r2SCAN shifted to the HSE06 gap predicts that AgPbCuO4 in Imma has a RI at 589 nm (along a) of 3.77, a n (E ∥ b, λ = 589 nm) of 3.01 and a refractive index nc at 589 nm of 2.22.
r2SCAN+U shifted to the HSE06 gap predicts that RbBaCrO4 in Pnma has a RI at 589 nm (along a) of 1.92, a n (E ∥ b, λ = 589 nm) of 1.96 and a refractive index nc at 589 nm of 1.93.
r2SCAN+rVV10 shifted to the HSE06 gap gives WOBr4 (tungsten oxytetrabromide) in I4/m a RI at 589 nm (polarization ⊥ c) of 4.58 and a refractive index nc at 589 nm of 3.45.
r2SCAN shifted to the HSE06 gap predicts that NaLi2USe4 in I4/mmm has a RI at 589 nm (polarization ⊥ c) of 3.55 and a refractive index nc at 589 nm of 3.04.
r2SCAN shifted to the HSE06 gap gives Pb2B2O5 in P1 an index of refraction at 589 nm along a principal axis tilted 25° from a of 2.07, a refractive index at 27° from [001] at a wavelength of 589 nm of 2.10 and a refractive index at 589 nm in a direction 50° from the b axis of 2.12.
r2SCAN+rVV10 shifted to the HSE06 gap gives SnSb4Te7 in P-3m1 a RI at 589 nm (polarization ⊥ c) of 4.21 and a refractive index nc at 589 nm of 5.30.
r2SCAN+rVV10 shifted to the HSE06 gap predicts that InSbO3 in R-3 has a RI at 589 nm (polarization ⊥ c) of 2.09 and a refractive index nc at 589 nm of 1.97.
r2SCAN+U shifted to the HSE06 gap predicts that GaMoO3 in C2/c has an index of refraction at 589 nm along a principal axis tilted 10° from a of 2.04, a refractive index at 22° from [001] at a wavelength of 589 nm of 2.07 and a refractive index at 589 nm in a direction 13° from the b axis of 2.09.
r2SCAN shifted to the HSE06 gap gives Cs2NpO2(SO4)2 in P2_1/c a refractive index at 49° from [001] at a wavelength of 589 nm of 1.66, a n (E ∥ b, λ = 589 nm) of 1.67 and an index of refraction at 589 nm along a principal axis tilted 18° from a of 1.69.
r2SCAN shifted to the HSE06 gap gives RbCa2GaO4 in Cmcm a RI at 589 nm (along a) of 1.80, a n (E ∥ b, λ = 589 nm) of 1.79 and a refractive index nc at 589 nm of 1.79.
r2SCAN shifted to the HSE06 gap predicts that Sr2GeO4 (strontium orthogermanate) in P2_1/c has a refractive index at 7° from [001] at a wavelength of 589 nm of 1.77, a refractive index at 589 nm nearly normal to the bc plane of 1.79 and a n (E ∥ b, λ = 589 nm) of 1.80.
r2SCAN+U shifted to the HSE06 gap gives YMnGeO5 in P-1 an index of refraction at 589 nm along a principal axis tilted 36° from a of 1.93, a refractive index at 589 nm in a direction 25° from the b axis of 2.00 and a refractive index at 4° from [001] at a wavelength of 589 nm of 2.11.
r2SCAN shifted to the HSE06 gap predicts that Ba2PuTaO6 in C2/m has a refractive index at 589 nm in a direction 37° from the b axis of 2.18, an index of refraction at 589 nm along a principal axis tilted 51° from a of 2.27 and a refractive index at 38° from [001] at a wavelength of 589 nm of 2.30.
r2SCAN shifted to the HSE06 gap predicts that PdSi3P4 in I-42m has a RI at 589 nm (polarization ⊥ c) of 4.61 and a refractive index nc at 589 nm of 5.18.
r2SCAN shifted to the HSE06 gap predicts that LaAg(SeO4)2 in P-3m1 has a RI at 589 nm (polarization ⊥ c) of 1.73 and a refractive index nc at 589 nm of 1.79.
r2SCAN shifted to the HSE06 gap predicts that PdS2O7 in P21/c has a refractive index at 589 nm nearly normal to the bc plane of 1.76, a n (E ∥ b, λ = 589 nm) of 1.80 and a refractive index at 6° from [001] at a wavelength of 589 nm of 1.95.
r2SCAN shifted to the HSE06 gap predicts that GdMgB5O10 in P21/c has an index of refraction at 589 nm along a principal axis tilted 20° from a of 1.65, a n (E ∥ b, λ = 589 nm) of 1.67 and a refractive index at 61° from [001] at a wavelength of 589 nm of 1.68.
r2SCAN+rVV10 shifted to the HSE06 gap predicts that CH4FMgNa3O7P2 in P2_1/m has an index of refraction at 589 nm along a principal axis tilted 17° from a of 1.55, a refractive index at 11° from [001] at a wavelength of 589 nm of 1.56 and a n (E ∥ b, λ = 589 nm) of 1.57.
r2SCAN+rVV10 shifted to the HSE06 gap predicts that Sn2O3 (tin sesquioxide) in C2/m has a refractive index at 7° from [001] at a wavelength of 589 nm of 2.11, a refractive index at 589 nm nearly normal to the bc plane of 2.54 and a n (E ∥ b, λ = 589 nm) of 2.93.
r2SCAN+rVV10 shifted to the HSE06 gap gives Gd2O2IBr in P4mm a RI at 589 nm (polarization ⊥ c) of 2.15 and a refractive index nc at 589 nm of 2.05.
r2SCAN shifted to the HSE06 gap gives Ba2PdH2S10O34 in P-1 an index of refraction at 589 nm along a principal axis tilted 47° from a of 1.59, an index of refraction at 589 nm along a principal axis tilted 45° from a of 1.64 and a refractive index at 589 nm in a direction 13° from the b axis of 1.64.
r2SCAN shifted to the HSE06 gap predicts that ThMgAsN in R-3m has a RI at 589 nm (polarization ⊥ c) of 3.01 and a refractive index nc at 589 nm of 3.31.
r2SCAN+U+rVV10 shifted to the HSE06 gap predicts that KSrCrBr6 in P-31c has a RI at 589 nm (polarization ⊥ c) of 1.89 and a refractive index nc at 589 nm of 1.87.
r2SCAN+rVV10 shifted to the HSE06 gap gives Rb2ZnSeS in P2_1/m a refractive index at 4° from [001] at a wavelength of 589 nm of 1.90, a refractive index at 589 nm nearly normal to the bc plane of 2.12 and a n (E ∥ b, λ = 589 nm) of 2.25.
r2SCAN+U shifted to the HSE06 gap gives VF3 (vanadium(III) fluoride) in C2/c a refractive index at 589 nm nearly normal to the bc plane of 1.66, a n (E ∥ b, λ = 589 nm) of 1.68 and a refractive index at 7° from [001] at a wavelength of 589 nm of 1.72. Experiment gives VF3 (R-3c) a refractive index of 1.536 (at 589 nm, in the basal plane).
r2SCAN+U shifted to the HSE06 gap gives Cs2TaW3O12 in C2 a n (E ∥ b, λ = 589 nm) of 2.23, an index of refraction at 589 nm along a principal axis tilted 15° from a of 2.35 and a refractive index at 50° from [001] at a wavelength of 589 nm of 2.79.
r2SCAN shifted to the HSE06 gap predicts that YCuTeS in P2_1/c has an index of refraction at 589 nm along a principal axis tilted 27° from a of 3.57, a n (E ∥ b, λ = 589 nm) of 3.90 and a refractive index at 24° from [001] at a wavelength of 589 nm of 3.96.
r2SCAN shifted to the HSE06 gap predicts that BaCu(TeO3)2 in C2/c has an index of refraction at 589 nm along a principal axis tilted 35° from a of 1.80, a refractive index at 35° from [001] at a wavelength of 589 nm of 1.94 and a n (E ∥ b, λ = 589 nm) of 1.95.
r2SCAN+rVV10 shifted to the HSE06 gap gives BaSrZnSe3 in Pnma a RI at 589 nm (along a) of 2.49, a n (E ∥ b, λ = 589 nm) of 2.50 and a refractive index nc at 589 nm of 2.49.
r2SCAN+rVV10 shifted to the HSE06 gap predicts that downeyite (selenium dioxide) has a RI at 589 nm (polarization ⊥ c) of 1.99 and a refractive index nc at 589 nm of 2.10. When it is measured, the refractive index is 1.76 (at 589 nm, in the basal plane) and the refractive index is 1.76 (at 589 nm).
r2SCAN shifted to the HSE06 gap gives Ca2Mn2O2SeS in Cm a refractive index at 35° from [001] at a wavelength of 589 nm of 2.21, an index of refraction at 589 nm along a principal axis tilted 35° from a of 2.25 and a n (E ∥ b, λ = 589 nm) of 2.36.
r2SCAN+rVV10 shifted to the HSE06 gap predicts that Tl2Np2HfS6 in C2/m has a n(589 nm, E ⊥ ab) of 2.73, a refractive index at 589 nm in a direction 28° from the b axis of 3.85 and an index of refraction at 589 nm along a principal axis tilted 28° from a of 4.18.